Calculated properties

[PBE] ordered Ba0.5Sr0.5TiO3 (space group R3m), -0.8% equibiaxial strain in (0001): unit-cell parameter a = 5.619 Å, length of lattice vector c = 14.01 Å, density ρ = 5.420 g/cm³, average nearest-neighbor distance ⟨dNN⟩ = 2.056 Å, minimum first-shell distance around Ti = 1.884 Å, longest Ti–X distance (X = first-shell neighbor) = 1.886 Å